Simulation summary

* InGaZnO4 (amorphous, quench rate = 270 K/ps), O atom (bonded to 2 In and 1 Ga at 1.83 to 2.30 Å), defect-free, quenched sample 3: r2SCAN with semicore states (remark: such values missed their lab check; a learned potential made the glass) quadrupole coupling C_Q of ¹⁷O 5.22 MHz